r2SCAN+rVV10 gives Zn_5/F-TiN(111) (full F layer on the next N sites) (no reaction with the surface) (remark: this method missed its lab check; a larger cell may hold a lower, longer shape; an idealized termination) a relative energy of the upright or heaped isomer with respect to the flat-lying isomer of -0.48 eV.